Simulation summary

Crystal & Symmetry & Case & Theory & Magnetic moment [μB per atom] \\
\hline
Cr$_{2}$Al & P$\bar{3}$m1, #164 & spins parallel & OFR2 & 0.00 \\